First-principles data

Compound  Symmetry  System  Theory  Remark  Result
β-Si3N4  -  pair made of a C dopant on a Si site and a B dopant on a Si site, net spin moment: 1 μB for charge 0, 0 μB for charge -1, metastable defect configuration for charge 0  DD-r2SCAN  the pair isn't bound at some charges  generalized coordinate change ΔQ, charge states 0/-1 1.16 amu^½ Å; maximum displacement of any atom between the q = 0 and q = -1 geometries 0.13 Å
Ge  -  pair made of Al on a lattice site and Al on a lattice site, total magnetic moment 1 μB for q = -1 and 0 μB for q = -2  HISS  the pair isn't bound at some charges  generalized coordinate change ΔQ, charge states -1/-2 1.94 amu^½ Å; maximum displacement of any atom between the q = -1 and q = -2 geometries 0.10 Å
nitrogen on the oxygen site near the interface of a-HfO2 on a-SiO2  -  d = 0.7 Å from interface 1 into a-HfO2, first shell 1 Hf / 1 Si  HSE  one site in one model; a metastable level; this method missed its lab check; includes rebonding  offset ΔQ of the potential energy minima in the configuration coordinate diagram, +1/0 11.2 amu^½ Å
InGaZnO4  P2/m  Mg on Zn's site next to N on O's site, with its cations ordered, on the O site with 2 Ga + 2 Zn neighbours at a mean 2.03 Å, net spin 1 μB at charge +2 and 0 μB at charge +1, in a metastable form at charge +2  DD-r2SCAN  one charge is never the lowest (negative U); the pair isn't bound at some charges  generalized coordinate change ΔQ, charge states +2/+1 2.82 amu^½ Å; maximum displacement of any atom between the q = +2 and q = +1 geometries 0.20 Å
bixbyite In2O3  -  Cd dopant on an In site, 6-fold O-coordinated In site, mean distance 2.19 Å, total magnetic moment 1 μB for q = 0 and 0 μB for q = -1  r²SCAN  -  generalized coordinate change ΔQ, charge states 0/-1 1.32 amu^½ Å; maximum displacement of any atom between the q = 0 and q = -1 geometries 0.09 Å
O_i near the a-HfO2/1L-WSe2 interface  -  0.2 Å into the monolayer WSe2 from interface 1, bonded to 1 Hf + 1 Se at charge 0, bonded to 3 Hf at charge -2  HSE06+D3(BJ)  one site in one model; one charge is only metastable; the defect moves or rebonds away from this site; not converged with the cell's size; its depth differs with its charge; this method missed its lab check; includes rebonding  offset ΔQ of the potential energy minima in the configuration coordinate diagram, 0/-2 28.7 amu^½ Å
interstitial O near the SiO2/4H-SiC interfaces on both polar faces  -  0.3 Å inside 4H-SiC at interface 1 with SiO2 (Si face, (0001)), bonds to 1 C plus 1 Si in the 0 charge state and to 4 Si in the -2 charge state  HSE  one site in one model; one charge is only metastable; its depth differs with its charge; this method missed its lab check; includes rebonding  offset ΔQ of the potential energy minima in the configuration coordinate diagram, 0/-2 17.1 amu^½ Å
hexagonal La2O3  -  F dopant on an O site, 6-fold La-coordinated O site, mean distance 2.73 Å, total magnetic moment 0 μB for q = +1 and 1 μB for q = 0  HISS  -  generalized coordinate change ΔQ, charge states +1/0 2.66 amu^½ Å; maximum displacement of any atom between the q = +1 and q = 0 geometries 0.10 Å
antiferrodistortive SrTiO3  -  Cu dopant on a Ti site, total magnetic moment 2 μB for q = -1 and 1 μB for q = -2  r²SCAN  depends on the cell's size; may include a distortion of the host itself  generalized coordinate change ΔQ, charge states -1/-2 3.51 amu^½ Å; maximum displacement of any atom between the q = -1 and q = -2 geometries 0.18 Å
beta-Ga2O3  -  pair made of a Ga monovacancy and a S dopant on an O site, Ga site: 4-fold O coordination, mean distance 1.84 Å, O site: 3-fold Ga coordination, mean distance 1.87 Å, net moment 1 μB (q = +2) and 0 μB (q = +1), metastable geometry for q = +1  HISS  it has rearranged away from the named sites; one charge is never the lowest (negative U); the same atoms are lower as another defect  generalized coordinate change ΔQ, charge states +2/+1 4.74 amu^½ Å; maximum displacement of any atom between the q = +2 and q = +1 geometries 0.38 Å
α-quartz SiO2  P3221, trigonal  pair made of interstitial H and a N dopant on an O site, net spin moment: 1 μB for charge -1, 0 μB for charge -2, metastable defect configuration for charge -2  HSE  one charge is never the lowest (negative U); the pair isn't bound at some charges  generalized coordinate change ΔQ, charge states -1/-2 4.36 amu^½ Å; maximum displacement of any atom between the q = -1 and q = -2 geometries 0.83 Å
alpha-Al2O3  -  Pt dopant on an Al site, total magnetic moment 1 μB for q = 0 and 2 μB for q = -1  HSE  -  generalized coordinate change ΔQ, charge states 0/-1 2.22 amu^½ Å; maximum displacement of any atom between the q = 0 and q = -1 geometries 0.15 Å
ZnSe  -  Zn monovacancy, net spin moment: 0 μB for charge 0, 1 μB for charge -1, metastable defect configuration for charge -1  HISS  -  generalized coordinate change ΔQ, charge states 0/-1 13.52 amu^½ Å; maximum displacement of any atom between the q = 0 and q = -1 geometries 0.95 Å
4H-SiC  P63mc  C on Si's site next to Cl on C's site, on the hexagonal site of C and the quasi-cubic site of Si, net spin 1 μB at charge 0 and 0 μB at charge -1  HISS  the same atoms are lower as another defect; depends on the cell's size  generalized coordinate change ΔQ, charge states 0/-1 1.06 amu^½ Å; maximum displacement of any atom between the q = 0 and q = -1 geometries 0.13 Å
interstitial O atom in the vicinity of the a-HfO2/a-InGa3Zn2O8 interface  -  d = 0.7 Å from interface 1 into a-HfO2, bonding: 2 O (q = +2), 2 Hf + 2 Zn (q = -2)  HSE  one site in one model; a metastable level; includes a wider rearrangement of the stack; not converged with the cell's size; this method missed its lab check; includes rebonding  offset ΔQ of the potential energy minima in the configuration coordinate diagram, 0/-1 17.1 amu^½ Å
bixbyite Sc2O3  -  Sc monovacancy, 6-fold O-coordinated Sc site, mean distance 2.12 Å, total magnetic moment 1 μB for q = -2 and 0 μB for q = -3  HISS  one charge is never the lowest (negative U)  generalized coordinate change ΔQ, charge states -2/-3 2.00 amu^½ Å; maximum displacement of any atom between the q = -2 and q = -3 geometries 0.16 Å
Si  -  pair made of Pt on a lattice site and Ge on a lattice site, total magnetic moment 0 μB for q = 0 and 1 μB for q = -1  DD-r2SCAN  the spin is unsure; the pair isn't bound at some charges  generalized coordinate change ΔQ, charge states 0/-1 3.02 amu^½ Å; maximum displacement of any atom between the q = 0 and q = -1 geometries 0.19 Å
ordered Hf0.5Zr0.5O2  Pc, monoclinic  pair made of interstitial H and a W dopant on a Hf site, net spin moment: 1 μB for charge +2, 2 μB for charge +1, metastable defect configuration for charge +2  DD-r2SCAN  the pair isn't bound at some charges  generalized coordinate change ΔQ, charge states +2/+1 1.33 amu^½ Å; maximum displacement of any atom between the q = +2 and q = +1 geometries 0.09 Å
wurtzite ZnO  P63mc  In on Zn's site next to a vacancy of O, net spin 0 μB at charge +3 and 1 μB at charge +2, in a metastable form at charge +2  HISS  one charge is never the lowest (negative U); the pair isn't bound at some charges  generalized coordinate change ΔQ, charge states +3/+2 10.20 amu^½ Å; maximum displacement of any atom between the q = +3 and q = +2 geometries 0.87 Å
interstitial H atom in the vicinity of the a-HfO2/a-In2O3 interface  -  0.9 Å inside a-In2O3 from interface 1, coordinated by 1 O (q = +1) or 2 In (q = -1)  HSE  one site in one model; one charge is only metastable; its depth differs with its charge; this method missed its lab check; includes rebonding  offset ΔQ of the potential energy minima in the configuration coordinate diagram, +1/-1 19.5 amu^½ Å
MgO  Fm-3m  Os on Mg's site, net spin 2 μB at charge +2 and 1 μB at charge +1  DD-r2SCAN  -  generalized coordinate change ΔQ, charge states +2/+1 1.07 amu^½ Å; maximum displacement of any atom between the q = +2 and q = +1 geometries 0.10 Å
rutile TiO2  -  Mo dopant on a Ti site, total magnetic moment 1 μB for q = +1 and 2 μB for q = 0  HSE  depends on the cell's size  generalized coordinate change ΔQ, charge states +1/0 3.41 amu^½ Å; maximum displacement of any atom between the q = +1 and q = 0 geometries 0.15 Å
monoclinic HfO2  P21/c  W on Hf's site next to interstitial H, net spin 2 μB at charge -1 and 1 μB at charge -2, in a metastable form at charge -1  HSE  -  generalized coordinate change ΔQ, charge states -1/-2 5.74 amu^½ Å; maximum displacement of any atom between the q = -1 and q = -2 geometries 0.57 Å
interstitial O near the interface of SiO2 on the polar faces of GaN  -  0.2 Å into the GaN from interface 1, the Ga face, (0001), of GaN against SiO2, bonded to 2 Ga + 1 N at charge +2, bonded to 3 Ga at charge -2  HSE  one site in one model; a metastable level; this method missed its lab check; includes rebonding  offset ΔQ of the potential energy minima in the configuration coordinate diagram, 0/-1 13.7 amu^½ Å
AlN  -  W dopant on an Al site, total magnetic moment 3 μB for q = 0 and 4 μB for q = -1  HSE  the spin is unsure  generalized coordinate change ΔQ, charge states 0/-1 2.78 amu^½ Å; maximum displacement of any atom between the q = 0 and q = -1 geometries 0.18 Å
zinc-blende Si0.5Ge0.5  -  pair made of a Si monovacancy and a P dopant on a Ge site, ordered alloy, total magnetic moment 2 μB for q = -1 and 1 μB for q = -2  r²SCAN  the spin is unsure  generalized coordinate change ΔQ, charge states -1/-2 2.34 amu^½ Å; maximum displacement of any atom between the q = -1 and q = -2 geometries 0.12 Å
monoclinic ZrO2  -  interstitial N, net spin moment: 0 μB for charge +1, 1 μB for charge 0, metastable defect configuration for charge +1  HSE  one charge is never the lowest (negative U)  generalized coordinate change ΔQ, charge states +1/0 6.60 amu^½ Å; maximum displacement of any atom between the q = +1 and q = 0 geometries 1.02 Å
GaAs  -  pair made of an As monovacancy and a S dopant on an As site, total magnetic moment 0 μB for q = 0 and 1 μB for q = -1  r²SCAN  the same atoms are lower as another defect; it has rearranged away from the named sites  generalized coordinate change ΔQ, charge states 0/-1 16.25 amu^½ Å; maximum displacement of any atom between the q = 0 and q = -1 geometries 1.66 Å
GaN  -  pair made of a Cd dopant on a Ga site and a Ca dopant on a Ga site, total magnetic moment 1 μB for q = +1 and 0 μB for q = 0  HISS  the spin is unsure; may be a broken-symmetry spin state  generalized coordinate change ΔQ, charge states +1/0 1.75 amu^½ Å; maximum displacement of any atom between the q = +1 and q = 0 geometries 0.09 Å
an O vacancy near the interface of nitrided SiO2 on Si(110)  -  3.4 Å into the amorphous SiO2 from interface 1, at a site bonded to 2 Si  HSE  one site in one model; one charge is only metastable; this method missed its lab check; includes rebonding  offset ΔQ of the potential energy minima in the configuration coordinate diagram, +1/0 14.5 amu^½ Å
rhombohedral perovskite LaAlO3  -  Al monovacancy, net spin moment: 2 μB for charge +1, 1 μB for charge 0, metastable defect configuration for charge 0  r²SCAN  the same atoms are lower as another defect  generalized coordinate change ΔQ, charge states +1/0 2.99 amu^½ Å; maximum displacement of any atom between the q = +1 and q = 0 geometries 0.22 Å
rutile GeO2  -  Hg dopant on a Ge site, total magnetic moment 1 μB for q = +1 and 2 μB for q = 0  HISS  -  generalized coordinate change ΔQ, charge states +1/0 1.25 amu^½ Å; maximum displacement of any atom between the q = +1 and q = 0 geometries 0.10 Å